Calculations on a C atom (in C11H20O2; bonded to H and 2 C) of reacted 2,2,6,6-tetramethyl-3,5-heptanedione (enol) (turned into C12H23O2 (with CH3 from the slab, on Si)) on amorphous SiO2 surface at a coverage of 4.1 Si-CH3 groups per nm² (0.34 nm⁻² coverage) with PBEsol ΔSCF on r2SCAN+rVV10 geometries (remark: not checked against measurements; one small patch, and a learned potential made the glass; other products may be lower) yield a core-level C 1s binding-energy shift (relative to C bonded to H and 2 C in gaseous Hthd) of -1.29 eV.